{"compound": "LiNi(CO3)(SO4)", "space_group": "P21", "method": "r²SCAN+U", "electron mass (along a) [m_e]": 23}
{"compound": "Ba4CuInS6", "space_group": "P21/c", "method": "r²SCAN+rVV10", "nearest neighbours (Cu–S) [Å]": 2.29, "nearest neighbours (In–S) [Å]": 2.45, "nearest neighbours (Ba–S) [Å]": 3.02}
{"compound": "La3Rh4Ge4", "space_group": "No. 71", "method": "r2SCAN", "bulk modulus [GPa]": 119}
{"compound": "TiTaP", "space_group": "No. 62", "method": "r2SCAN", "interband ε2 (3 eV)": 15, "interband ε2 (5 eV)": 9.3}
{"compound": "BaMgO2", "space_group": "No. 63", "method": "r2SCAN", "energy of formation [eV/atom]": -2.79}
{"compound": "SrMnSn", "space_group": "No. 129", "method": "r2SCAN", "mean spins with what they induce (Mn) [μB]": 4.65}
{"compound": "BiMnIn2S6", "space_group": "P-1", "method": "r2SCAN", "Curie Weiss temperature [K]": -11}
{"compound": "Pd2ZnIn2", "space_group": "No. 164", "method": "r2SCAN", "shear modulus [GPa]": 41.0, "Young's modulus [GPa]": 110, "Poisson ratio": 0.34, "density [g/cm³]": 9.16, "hydrostatic bulk modulus [GPa]": 112, "universal anisotropy index": 0.53}
{"compound": "RhAsO4", "space_group": "No. 109", "method": "r2SCAN", "distance to the next valence band [eV]": 0.34}
{"compound": "C4H12Cu2F4N2O4", "space_group": "C2/c", "method": "r²SCAN+rVV10 shifted to the HSE06 gap", "refractive index at long wavelengths": 1.56, "electronic permittivity": 2.43, "refractive index at 589 nm": 1.57, "birefringence at long wavelengths": 0.036, "birefringence at 589 nm": 0.037, "Abbe number": 52}
{"compound": "La3Mg7Rh4", "space_group": "No. 12", "method": "r2SCAN", "remark": "metallic, and in good metals electrons carry most of the heat", "bulk over shear modulus": 2.85, "longitudinal sound speed [km/s]": 4.23, "transverse sound speed [km/s]": 2.07, "mean sound speed [km/s]": 2.32, "Debye temperature [K]": 248, "minimum lattice thermal conductivity [W/(m K)]": 0.60}
{"compound": "Rb3NpBr6", "space_group": "No. 14", "method": "r²SCAN+U", "net moment [μB/atom]": 0.40}
{"compound": "La2AuTe", "space_group": "R-3m", "method": "r²SCAN+rVV10", "mean Bader charge (La) [e]": 1.57, "mean Bader charge (Au) [e]": -1.80, "mean Bader charge (Te) [e]": -1.35}
{"compound": "Co2Nb9S6", "space_group": "P-62m", "method": "HSE06", "computed band gap [eV]": 0.00}
{"compound": "K2NpPuO6", "space_group": "No. 225", "method": "r2SCAN", "sizes of spin moments (with spin-orbit coupling, Np) [μB]": 0.99, "sizes of spin moments (with spin-orbit coupling, Pu) [μB]": 3.28}
{"compound": "CaSc2Te4", "space_group": "No. 74", "method": "r²SCAN+rVV10", "electrons per atom (filled shells, Sc 3d)": 1.7, "electrons per atom (filled shells, Te 5s)": 1.8, "band centre from the valence band top (filled shells, Te 5s) [eV]": -10.80, "electrons per atom (filled shells, Te 5p)": 4.8, "band centre from the valence band top (filled shells, Te 5p) [eV]": -2.38}